Calculated properties

formula & symmetry & system & theory & remark & result \\
\hline
Al$_2$Pt$_2$CoCrTi$_2$ & No. 115 & - & r²SCAN & doubtful & mean density of states in a window of roughly ±0.4 eV centred on E$_F$ 0.364 states/eV per atom; spin polarization P close to the Fermi level 85.82 %; largest single-site spin moment (m$_{max}$) 1.545 Bohr magnetons \\
MgSiO3 & P21/c & +1% biaxial strain in the (100) plane & r2SCAN+D3(BJ) & - & electron band mass 0.44 m_0 \\
AgNiIr$_2$Co$_2$ & No. 38 & - & r²SCAN & - & net magnetic moment μ 1.05 μ_B/atom \\
Bi$_4$Pd$_4$TiZrMg$_2$ & No. 82 & - & PBEsol & - & formation enthalpy -0.52 eV/atom \\
sodium disulfide (NaS) & No. 64 & +2.25% [100]/[010] shear strain & PBE0 & - & calculated direct band gap 3.823 eV \\
Nb4MoIr3 & I4/mmm & - & r²SCAN & - & formation enthalpy -0.33 eV/atom \\
C54 TiSi2 & Fddd & +1.5% shear strain between [100] and [001] & MS-B86bl & - & mean density of states in a window of roughly ±0.2 eV centred on E$_F$ 0.355 states/eV per atom; strain energy per atom 1.074 meV atom⁻¹; shear stress 1.654 GPa \\
Al$_4$CuNiRh$_2$ & No. 38 & at a pressure of 5 GPa & r2SCAN+rVV10+SOC & - & mean density of states in a window of roughly ±0.2 eV centred on E$_F$ 0.358 states/eV per atom \\
Pt$_4$Cu$_3$Co & No. 123 & - & vdW-DF-cx & - & mean density of states in a window of roughly ±0.2 eV centred on E$_F$ 0.846 states/eV per atom; spin polarization P close to the Fermi level -25.97 %; largest single-site spin moment (m$_{max}$) 1.948 Bohr magnetons \\
CaCu2O3 & Cmmm & - & LDA & - & mean density of states in a window of roughly ±0.2 eV centred on E$_F$ 0.320 states/eV per atom \\
Pt3Al & Pm-3m & +1% biaxial strain in the (111) plane & optB88-vdW & - & mean density of states in a window of roughly ±0.2 eV centred on E$_F$ 0.725 states/eV per atom; Fermi-surface average of v$_F$ 3.759 10⁵ m/s; strain energy per atom 3.356 meV atom⁻¹; average in-plane normal stress (+ tensile, − compressive) 3.471 GPa \\
Co8Al & I4/mmm & spins ferromagnetic & PBEsol & - & calculated band gap 0.00 eV \\
C$_{10}$H$_4$F$_2$O$_2$Se & No. 62 & - & HSE06+D3 & - & V/N 11.8 Å^3/atom \\
Co2Cu4Al9 & P-3m1 & - & MS-PBEl & doubtful: it includes the strain energy of another functional's geometry & formation enthalpy -0.34 eV/atom \\
MoTiS$_4$ & No. 187 & biaxially strained by +1% in the (0001) plane & GFN1-xTB (tight binding) & doubtful: it relaxed to a cell whose proportions differ from the given one's by over 8% & V/N 17.9 Å^3/atom \\
Mo$_2$Zr$_3$HfSi$_4$ & No. 38 & biaxially strained by -2% in the (001) plane & HSE06 & - & calculated band gap 0.00 eV \\